DFT results

| crystal | space group | theory | result |
|---|---|---|---|
| ordered NaIn0.5Ga0.5S2 | #82 | PBEsol | second-order elastic constant C33 26.99 GPa; second-order elastic constant C44 18.59 GPa; maximum zone-centre vibrational frequency of the computational cell 351.6 cm⁻¹; Hill-averaged Poisson ratio 0.355; speed of sound (longitudinal, polycrystalline) 3.871 km/s; transverse wave speed cT in a polycrystalline solid 1.835 km/s |
| CuAl2Se4 | #121 | PBEsol | second-order elastic constant C33 63.53 GPa; second-order elastic constant C44 26.56 GPa; Hill-averaged Poisson ratio 0.304; speed of sound (longitudinal, polycrystalline) 3.867 km/s; transverse wave speed cT in a polycrystalline solid 2.054 km/s; Debye temperature from elastic constants 241.8 K |
| YSi2TaO8 | #119 | PBEsol | second-order elastic constant C33 485.5 GPa; second-order elastic constant C44 94.33 GPa; Hill-averaged Poisson ratio 0.302; speed of sound (longitudinal, polycrystalline) 7.809 km/s; transverse wave speed cT in a polycrystalline solid 4.160 km/s; Debye temperature from elastic constants 622.2 K |
| MnGaSi | #139 | PBEsol | second-order elastic constant C33 260.1 GPa; second-order elastic constant C44 59.31 GPa; Hill-averaged Poisson ratio 0.278; speed of sound (longitudinal, polycrystalline) 6.318 km/s; transverse wave speed cT in a polycrystalline solid 3.504 km/s; Debye temperature from elastic constants 492.2 K |